{"compound": "amorphous In-Ga-Zn oxide (In:Ga:Zn = 4:1:1)", "system": "O atom (bonded to 3 In and 1 Ga; to 2 In and 1 Ga without the defect; 3.08 Å from the defect) at an O vacancy holding one H (charge +1; as H on metal; the missing O was bonded to 2 In and 1 Ga; nearest metals In at 2.0 Å, In at 2.2 Å, Ga at 2.9 Å, In at 3.3 Å and In at 3.9 Å)", "method": "r²SCAN", "remark": "such values missed their lab check; a learned potential made the glass; includes a lasting rearrangement of the glass", "C_Q (e²qQ/h) of ¹⁷O [MHz]": -3.38, "EFG tensor asymmetry": 0.82}
{"compound": "TiO₂:Si (rutile, 1 Si_Ti in 8 f.u.)", "system": "(001)-oriented film under +2% biaxial strain, space group C2", "method": "LDA", "remark": "not checked against measurements", "strain energy E_strain relative to the zero-stress cell [meV per formula unit]": 26.4, "⟨σ_∥⟩ (tension positive) [GPa]": 6.6}
{"compound": "a free-standing (111) film of 5 cation layers cut from polar orthorhombic (Pca21) HfO2", "system": "polar axis c, with 3 NH3 taken up on each face per 45 Å² cell", "method": "r2SCAN+rVV10", "remark": "not checked against measurements; includes the effect of the field from its faces' net charge", "slab energy in excess of the bulk crystal and free NH₃ at 0 K, divided by the total area of both surfaces [J/m²]": 0.548, "energy with respect to the bulk monoclinic (P21/c) phase and isolated NH₃ at 0 K [meV per cation]": 198.4, "integral adsorption energy per NH₃, starting from the uncovered film (negative for exothermic uptake) [eV]": -1.136}
{"compound": "tBuOH adsorbed on bare Rh(111)", "system": "adsorbed without dissociation, 1.01/nm²", "method": "rev-vdW-DF2", "min. d(O–Rh), adsorbate O to surface Rh [angstrom]": 2.24}
{"compound": "P42/nmc tetragonal modification of Hf₀.₅Zr₀.₅O₂", "system": "coherent with the (011) plane of the polar phase at -1% biaxial strain, in its own most stable orientation, one SQS supercell (Hf₁₆Zr₁₆O₆₄)", "method": "r2SCAN+rVV10", "calculated density [g/cm³]": 8.357, "effective infrared-active mode frequency [cm-1]": 154}
{"compound": "CH₃F on the Ni/Si-terminated NiSi(010) surface (b < a < c setting)", "method": "optB88-vdW//rev-vdW-DF2", "remark": "the same calculation in rev-vdW-DF2 missed its lab check", "adsorption energy ΔE_ads (exothermic negative) [eV]": -0.25, "E_f [CH₄(g)/HF(g)/H₂(g) reference] [eV]": 0.82}
{"compound": "Si(100)-(2×1):H (one H on each dimer atom) with 6.8 H per nm² replaced by Cl", "system": "reaction H(surface) + 1/2 Cl2(g) → Cl(surface) + 1/2 H2(g), periodic surface cell, 1.18 nm² in area", "method": "rev-vdW-DF2//r2SCAN+rVV10", "remark": "r2SCAN+rVV10 missed its lab check on metals", "coverage-averaged reaction energy, 0 → this coverage [eV]": -1.67}
{"compound": "C15 LuRh₂", "space_group": "Fd3̄m", "system": "at the r2SCAN equilibrium geometry", "method": "r²SCAN", "v_F (Fermi-surface average) [×10⁵ m/s]": 4.58}
{"compound": "W substituting for Cu at the (101)[010] symmetric tilt grain boundary in θ-CuAl2", "system": "1.08 solute atoms per nm²", "method": "LAK + Landauer transport", "remark": "the same calculation in r2SCAN missed its lab check on pure metals' clean boundaries; a lower structure of the clean boundary exists; may not be converged", "additional specific resistance due to the solute [fΩ m²]": 0.253, "AR [fΩ m²]": 0.930, "average probability of electron reflection [%]": 47.1, "Landauer conductance per unit cross-sectional area [×10¹⁵ S/m²]": 0.5065}
{"compound": "amorphous SiOCN with 11% H (modelled as Si40O40N18C10H14)", "system": "reaction Si-C + HF → Si-F + H-C of one molecule with one Si-C bond, at one 1.84 Å bond picked for a low transition state, with the attacked Si bonded to 2 O, 1 N and 1 C, and the leaving C to 4 Si at angles of 96°, 103° and 119° to the bond, at the transition state", "method": "r2SCAN+rVV10", "remark": "the glass is a bond-switching model; other bonds change too; the highest of 2 saddles; the H passes by way of another atom; a higher saddle may lie on the way", "imag. freq. (rest of host fixed) [cm-1]": 125, "distance between the attacked Si and the leaving C [angstrom]": 2.89, "distance between the attacked Si and the F of the molecule [angstrom]": 1.58, "d(F_molecule–H_transferred) [angstrom]": 3.29, "interatomic distance between the departing C and the migrating H [angstrom]": 2.03}
{"compound": "surface reaction CH₃CCH* → CH₃CC* + H* on the Al-terminated γ-TiAl(110) surface", "method": "rev-vdW-DF2", "length of the breaking C-H bond in the transition state [angstrom]": 1.58, "rigid-slab imaginary frequency at the first-order saddle point, given as a positive number [cm-1]": 844, "net Bader charge of the adsorbate at the transition state [e]": -2.71, "change in forward activation energy on including zero-point energy [eV]": -0.15}
{"compound": "Al₂O₃(0001) (α phase, clean surface)", "system": "surface Al atom (bonded to 5 O; 0.7 Å below the adsorbate-free surface's top heavy atom) beside reacted AlMe3 (split into CH3Al (on O) and 2 × CH3 (on Al)), 0.73 nm⁻² coverage", "method": "PBEsol ΔSCF on r2SCAN+rVV10 geometries", "remark": "its lab check passed, but had no case like this; other products may be lower", "Al 2p3/2 core-level shift with respect to the substrate line [eV]": 0.03}
{"compound": "bond scission of adsorbed SiF₂CH₃ that gives SiFCH₃* and F* on iridium (111)", "method": "r2SCAN+rVV10//rev-vdW-DF2", "remark": "the same calculation in rev-vdW-DF2 missed its lab check", "reaction barrier measured from the adsorbed reactant [eV]": 1.45}
{"compound": "cubic In₂O₃", "system": "(Hᵢ + C_{O}) complex, charge +1, C1 symmetry, atom: the defect's H, with 1 C and 1 In as neighbours", "method": "r²SCAN", "bond angle θ(C-H-In) [deg]": 122}
{"compound": "amorphous oxide with a metal composition of In:Ga:Zn = 1:2:1", "system": "Ga atom (bonded to 4 O; 3.46 Å from the defect) at interstitial H (charge -1; as H on metal; nearest metals Zn at 1.8 Å, In at 1.9 Å, Zn at 2.8 Å, Ga at 3.0 Å and Zn at 3.2 Å)", "method": "r²SCAN", "remark": "such values missed their lab check; a learned potential made the glass; usually not the lowest form at this charge; includes a lasting rearrangement of the glass; the sign means little, as η is near 1", "quadrupole interaction constant C_Q of the ⁷¹Ga nucleus [MHz]": 21.0, "EFG tensor asymmetry": 0.92}
{"compound": "amorphous Si₃N₄ film surface with NH₂ and NH site densities of 4.3 and 4.3 nm⁻², respectively", "system": "reaction N-H* + Hf(MeCp)2Me2 → N-Hf(MeCp)Me2* + MeCpH (Hf(MeCp)2Me2 = dimethylbis(methylcyclopentadienyl)hafnium), 2.33 nm² of surface per supercell", "method": "ωB97M-V//r2SCAN+rVV10", "remark": "not checked against measurements; its edge-sharing tetrahedra may be unusually reactive; one patch of a glass that a learned potential made; the slab has a lower form", "adsorbed-product state energy with respect to the isolated reactants [eV]": -0.34, "ΔE_rxn (separated reactants → separated products) [eV]": 0.33, "energy required to desorb the gaseous product [eV]": 0.67}
{"compound": "silanol-terminated alpha-quartz SiO₂ (0001) surface, 9.7 OH nm⁻², all geminal", "system": "etch step (*O)2SiF(OH) + HF(g) → (*O)SiF2(OH) + *OH (HF breaking the Si-O back bond), periodic surface cell, 1.44 nm² in area", "method": "transition-state theory on ωB97M-V//r2SCAN+rVV10", "remark": "r2SCAN+rVV10 missed its lab check on barriers", "log10 of the rate per empty site in s⁻¹ for gas-phase reactant at 1 Torr crossing the barrier at 25 °C": -18.1, "log10 of the rate per empty site in s⁻¹ for gas-phase reactant at 1 Torr crossing the barrier at 250 °C": -9.3, "log10 of the rate per empty site in s⁻¹ for gas-phase reactant at 1 Torr crossing the barrier at 600 °C": -4.5, "common logarithm of the elementary-step rate constant in s⁻¹ at 25 °C, referenced to the adsorbed state": -15.2, "common logarithm of the elementary-step rate constant in s⁻¹ at 250 °C, referenced to the adsorbed state": -3.3, "common logarithm of the elementary-step rate constant in s⁻¹ at 600 °C, referenced to the adsorbed state": 3.0}
{"compound": "cubic Mo", "space_group": "Im3̄m", "system": "freestanding 1.1-nm-thick (100)-oriented thin film, 7 layers of atoms, upper face decorated with ordered nitrogen adatoms at an areal density of 10.1 nm⁻²", "method": "RPBE on rescaled r2SCAN geometries", "remark": "this method missed its lab check on elements' work functions", "electron work function W, mean of the top and bottom sides [eV]": 3.56}
{"compound": "solid Zr(C13H21)(Me)3 (C13H21 has SMILES CC(C)(C)c1cc[c-](C(C)(C)C)c1)", "system": "molecular crystal, space group P21/c, 4 formula units per primitive cell, hypothetical packing copied from the Hf analogue", "method": "r2SCAN-D4//rev-vdW-DF2", "remark": "the same calculation in rev-vdW-DF2 missed its lab check on differences between like compounds", "electronic energy change on sublimation (no vibrational terms) [kJ/mol]": 84.4, "ΔH_sub(298 K) estimated as ΔE_static − 2RT [kJ/mol]": 79.4, "D4 dispersion correction to the static sublimation energy [kJ/mol]": 61.1}
{"compound": "gaseous CF2CFCF2⁺", "system": "singlet, cation of: pentafluoroallyl radical", "method": "ωB97X-D3(BJ)", "ZPE correction [eV]": 0.883, "lowest harmonic frequency [cm-1]": 115, "highest normal-mode frequency (harmonic) [cm-1]": 1708}
{"compound": "rhombohedral ZnInGaO₄", "space_group": "R3m", "system": "Agᵢ, under the most favourable growth conditions for the dopant, Δμ_Ag = 0 eV relative to the elemental phase", "method": "r2SCAN with HSE06 band edges", "remark": "a lower state may be missing; an unsure finite-size correction; not checked against measurements", "defect formation energy at the valence band maximum (q = +3) [eV]": -0.11}
{"compound": "extra Pb atom in amorphous fluorosilicate glass (SiOF) with 7% F", "system": "defect charge +2, E_F at mid-gap, mean over cells (lowest-energy site in each)", "method": "r2SCAN+rVV10 on r2SCAN geometries", "remark": "not checked against measurements; the glass is a bond-switching model", "solution energy referenced to bulk Pb [eV]": 2.18, "E_sol (ref. free Pb atom) [eV]": -0.92}
{"compound": "loss of Cl⁺ from gas-phase TaFCl⁺ leaving neutral TaF", "method": "ωB97M-V//ωB97X-D3(BJ)", "remark": "not checked against measurements", "ΔE of dissociation at 0 K [eV]": 9.96}
{"compound": "the reaction 3/2 [RhCl(CO)2]2(g) + 11/6 Si3H8(g) → Rh3Si4(s) + 3/2 SiCl2(g) + 6 CO(g) + 22/3 H2(g)", "method": "RPBE//rev-vdW-DF2", "remark": "this method missed its lab check, putting depositions too far uphill", "reaction energy (electronic) [eV]": -0.32, "ΔG at 200 °C with each gas at 1 bar [eV]": -7.59, "ΔG at 300 °C with each gas at 1 bar [eV]": -8.95, "ΔG at 400 °C with each gas at 1 bar [eV]": -10.31}
{"compound": "an O vacancy in amorphous In-Ga-Zn oxide (In:Ga:Zn = 1:3:6)", "system": "154-atom sample no. 7", "method": "HSE06 (relaxed in HSE06)", "remark": "a learned potential made the glass; not checked against measurements; the RPA puts such levels lower in energy", "+2/0 transition level depth below the conduction band edge, from the global-minimum site of each charge state [eV]": 0.22}
{"compound": "clean tungsten (110) surface", "system": "reaction AcOH → C2H3O2* + H* (by C-H scission; AcOH = acetic acid), 1.13 nm² of surface per supercell", "method": "r2SCAN+rVV10", "d_TS(C–H) of the bond cleaved in the reaction [angstrom]": 1.51, "lower bound on the magnitude of the imaginary vibrational frequency at the transition state [cm-1]": 1034}
{"compound": "O-vacancy defect near the interface between SiO₂ and Si(110)", "system": "a-SiO₂ side, 3.5 Å from interface 1, site with 2 Si nearest neighbors", "method": "HSE", "remark": "one site in one model", "integrated spin density in charge state +1 [Bohr magnetons]": 1, "minimum Si–Si distance across the vacancy (q = +1) [angstrom]": 3.95, "maximum on-site spin moment from Hirshfeld partitioning, on Si, charge state +1 [Bohr magnetons]": 0.68}
{"compound": "an intermediate of the gas-phase ligand exchange Ta(CH3)3Cl2 + BH3 → TaH(CH3)3Cl + BH2Cl", "system": "singlet, with both the old and the new bonds", "method": "ωB97X-D3(BJ)", "r(B–Cl) for the bond made in the reaction [angstrom]": 1.87, "Mayer bond index of the B-Cl bond that the reaction creates": 0.92}
{"compound": "the gas-phase dissociative ionization e⁻ + SiH(OMe)2 → Si(OMe)2⁺ + H + 2 e⁻", "method": "B2GP-PLYP-D3(BJ)//ωB97X-D3(BJ)", "remark": "not checked against measurements", "thermochemical threshold E_th(0 K) [eV]": 10.12}
{"compound": "gaseous TaF5(thf)", "system": "name: pentafluoro(tetrahydrofuran)tantalum", "method": "binary-encounter-Bethe (BEB) theory on Hartree-Fock orbitals with an ωB97M-V threshold", "remark": "not checked against measurements; Hartree-Fock's electronic state may differ from DFT's", "total electron ionization (EI) cross-section maximum [Å²]": 17.6, "electron energy at the peak of the ionisation cross section [eV]": 104}
{"compound": "hexagonal Ru", "space_group": "P6₃/mmc", "system": "atomic chlorine adsorbed on the (0001) surface, stepped (011̄9), unreconstructed, step type: A (close-packed, square microfacet), step sequence: alternating A/B, avg. terrace width: 10.5 Å, Cl line density: 1 per 8.1 Å of step, Cl site: step, bonded neighbors: 2 Ru (step edge)", "method": "GGA-PBEsol", "remark": "converged only to about 0.04 eV", "change in work function (Φ − Φ_clean) [eV]": 0.09}
{"compound": "orthorhombic BaIrIn₄", "space_group": "Pmma", "system": "r2SCAN-relaxed structure, b < c < a", "method": "r2SCAN + SOC + Boltzmann transport with a constant mean free path", "remark": "the same calculation in r2SCAN missed its lab check", "apparent charge-carrier density from the modulus of the mean Hall constant at 295 K [×10²² cm⁻³]": 0.544, "295 K Hall mobility per nm of MFP [cm² V⁻¹ s⁻¹]": 3.79}